Computed values

According to r2SCAN+U, B2 Co1 Li3 O6 (space group P-1) has a distance to the next valence band of its spin of 0.00 eV.
According to r²SCAN, Al4 Au3 Cu4 (space group I4/mmm) has a width of hyperbolic range of 0.00 eV and a mean interband ε2 from 800 to 2500 nm of 34.
According to r²SCAN, Cu2 La1 Si2 Sr1 (space group P-3m1) has a plasma frequency of 3.46 eV, a rms Fermi velocity of 5.99 ×10⁵ m/s, a resistivity times mean free path of 26.1 ×10⁻¹⁶ Ω m², a lowest plasma frequency of 0.49 eV, a highest plasma frequency of 4.22 eV and a resistivity times mean free path along best axis of 17.5 ×10⁻¹⁶ Ω m².
At the r²SCAN level, BaPt3GeSi (space group Cmcm) shows a computed band gap with spin-orbit coupling of 0.00 eV.
According to r²SCAN, BaPdAl2 (space group Cmcm) has a states at the Fermi level per eV per atom of its element (Ba 5d) of 0.63, a states at the Fermi level per eV per atom of its element (Pd 4d) of 0.17 and a states at the Fermi level per eV per atom of its element (Al 3p) of 0.49.
According to r²SCAN, Pd2 Te2 Y7 (space group Imm2) has a field gradient Vzz (Pd) of 11.5 ×10²¹ V/m², a field gradient's asymmetry (Pd) of 0.29, a quadrupole coupling size (Pd) of 184 MHz and a highest NQR line (Pd) of 54.3 MHz.
According to HSE06, Fe2 O9 Sc1 Sr3 (space group P-3m1) has a computed band gap of 0.00 eV.
At the r²SCAN level, Ga4 Zn1 (space group P-42$_1$c) shows an absorption of a small sphere in water (400 to 700 nm) of 3.8 μm²/μm³ and an absorption of a small sphere in water (700 to 1350 nm) of 1.1 μm²/μm³.